Crystal; Case; Functional; Remark; Activation barrier in the forward direction [eV]; Backward barrier [eV]
near-interfacial oxygen vacancy in the SiO₂/Si(001) system; 0.0 Å into the Si from interface 1, total charge 0, reaction: Si-Si + NH3 → Si-NH2 + H-Si; HSE06; "one path at one site in one model; the bonds that change differ from those named; may include a change elsewhere in the stack; more than one step, with one saddle converged; not checked against measurements"; 1.98; 1.40